DFT results

We ran SCAN on TiW4Ta (space group Cmm2) and found that its density of states within about 0.2 eV of the Fermi level is 0.826 states/eV per atom.
When SnGaAuPd2 (space group P3m1) is calculated with DFT-HSE06, the density of states within about 0.2 eV of the Fermi level is 0.318 states/eV per atom.
When Ga3AlN2As2 (space group Cm) is calculated with DFT-HSE06, the density of states within about 0.2 eV of the Fermi level is 0.081 states/eV per atom.
We ran r²SCAN-L on PbSi4C4Sn (space group P3m1) and found that its density of states within about 0.2 eV of the Fermi level is 0.160 states/eV per atom.
When Pb2Si3C4Ge (space group I-4m2) is calculated with PBEsol+SOC, the density of states within about 0.2 eV of the Fermi level is 0.114 states/eV per atom.
When Zn5MgSr (space group I-4m2) (lattice fixed to that of SrMgAu5) is calculated with DFT-r2SCAN, the density of states within about 0.2 eV of the Fermi level is 0.316 states/eV per atom.
When hexagonal Mn3Ge (space group P63/mmc) (+2.4% biaxial strain in the (0001) plane) is calculated with DFT-r2SCAN, the density of states within about 0.2 eV of the Fermi level is 0.746 states/eV per atom, the spin polarisation near the Fermi level is -40.27 %, the largest spin moment on one atom is 3.724 μB, the energy relative to the unstrained cell is 6.273 meV/atom and the mean in-plane stress, positive in tension is 2.724 GPa. Experimentally, unstrained Mn3Ge (D0_19, P63/mmc) has an ordered moment of 2.4 μB (for Mn, 77 K, composition Mn3.4Ge).
We ran TM on SnNi4Ag (space group F-43m) (lattice fixed to that of AgCu4Sn) and found that its density of states within about 0.2 eV of the Fermi level is 1.148 states/eV per atom.
When TiIr2Ga (space group Fm-3m) (on the lattice of MnIr2Ga) is calculated with MS-B86bl, the density of states within about 0.2 eV of the Fermi level is 1.218 states/eV per atom and the mean Fermi velocity is 1.889 10⁵ m/s.
When Zn2Cs (space group Imma) is calculated with DFT-PBEsol, the density of states within about 0.2 eV of the Fermi level is 0.569 states/eV per atom.
We ran DFT (LDA) on AgCa3 (space group P-6m2) and found that its density of states within about 0.2 eV of the Fermi level is 0.869 states/eV per atom.
We ran WC on ScPtCd (space group I4mm) and found that its density of states within about 0.2 eV of the Fermi level is 0.326 states/eV per atom and its mean Fermi velocity is 5.419 10⁵ m/s.